First-principles data

r²SCAN on HSE06 geometries run on Si, Fe_i–H_i center, charge +2, spin 3/2, about Cs symmetry, nucleus: Si with 4 Si at 2.34 to 2.36 Å, 4.54 Å from the atom with the most spin finished: atomic spin population (Voronoi partitioning) = 0.014 electrons